DFT results

Zn3CdO8 in R-3 / HSE06 / calculated density: 5.829 g/cm3 / mean nearest-neighbour (NN) spacing: 1.687 angstrom / unit cell dimension a: 7.049 angstrom / length of lattice vector c: 8.669 angstrom / mean separation ⟨d⟩ between zinc and its 6 closest neighbors: 2.127 angstrom / mean separation ⟨d⟩ between cadmium and its 6 closest neighbors: 2.267 angstrom